| Crystal | System | Theory | Remark | Activation barrier from the separately adsorbed reactants [eV] |
|---|---|---|---|---|
| the reaction TiF* + H* → Ti* + HF* on Si/Ti-terminated C54-TiSi2(131) (axes a < b < c) | - | optB88-vdW//rev-vdW-DF2 | the same calculation in rev-vdW-DF2 missed its lab check; only an estimate, as no saddle converged | 2.04 |
| Cu(CH3)* + H* -> Cu* + CH4* on copper(111) | - | r2SCAN+rVV10//rev-vdW-DF2 | the same calculation in rev-vdW-DF2 missed its lab check; the saddle is only one stage's, and another may be higher; DFT didn't follow the whole path | 0.79 |
| surface reaction MoF6(ads) + B(ads) → MoF5(ads) + BF(ads) on Mo(111) | - | optB88-vdW//rev-vdW-DF2 | the same calculation in rev-vdW-DF2 missed its lab check; the path may rise further; only an estimate, as no saddle converged | 0.42 |
| the reaction H2O* + I* → HI* + OH* on Al/Sc-terminated Al3Sc(111) | - | rev-vdW-DF2 | this method missed its lab check | 0.93 |
| the reaction Ir(acac)2* + O* → Ir(acac)* + CH3C(O)2CHC(CH3)O* on Ir(211) | acac: acetylacetonate | optB88-vdW//rev-vdW-DF2 | the same calculation in rev-vdW-DF2 missed its lab check; the barrier may be far too high, as the path may not begin at the reactant's lowest pose | 2.15 |
| the reaction NH3* + I* → NH2* + HI* on Hf/N-terminated HfN(100) | - | RPBE//rev-vdW-DF2 | the program warned about an electronic state; a lower path, on which other bonds change too, may exist; freeing the products takes more than this barrier; a lower minimum lies just before the saddle; probably too high; only an estimate, as no saddle converged; a reactant or product has no intact minimum | 2.24 |
| surface reaction CH3C(O)NC(ads) + O(ads) → CH2C(O)NC(ads) + OH(ads) on Ni(111) | - | r2SCAN+rVV10//rev-vdW-DF2 | the same calculation in rev-vdW-DF2 missed its lab check | 1.13 |
| the reaction NH3* + F* → NH2* + HF* on Mo/N-terminated β-Mo2N(001) | - | optB88-vdW//rev-vdW-DF2 | the same calculation in rev-vdW-DF2 missed its lab check; the program warned about an electronic state; a lower minimum lies just before the saddle | 1.30 |
| the reaction Si3H8* + F* → SiH3SiH2SiH2* + HF* on Si-terminated Mo3Si(110) | - | rev-vdW-DF2 | this method missed its lab check | 1.60 |
| reaction Ru(PhEt)(chd)* + O* → Ru(chd)* + cyclo[C(CH2CH3)(O)CHCHCHCHCH]* on Ru(0001) precovered with 7.5 O per nm² | 1.59 nm² cell, PhEt: ethylbenzene, chd: 1,3-cyclohexadiene | RPBE//rev-vdW-DF2 | only an estimate, as no saddle converged | 2.21 |
| NH2(a) + O(a) → NH(a) + OH(a) on NbSi2(10-12) (Si-terminated) | - | optB88-vdW//rev-vdW-DF2 | the same calculation in rev-vdW-DF2 missed its lab check; the surface itself rearranges; the barrier may be too low, as DFT didn't follow the whole path | 1.29 |
| the reaction Al(CH3)2Cl* + RuF5* → Al(CH3)2ClF* + RuF4* on Al-terminated RuAl(100) | - | optB88-vdW//rev-vdW-DF2 | the same calculation in rev-vdW-DF2 missed its lab check | 0.46 |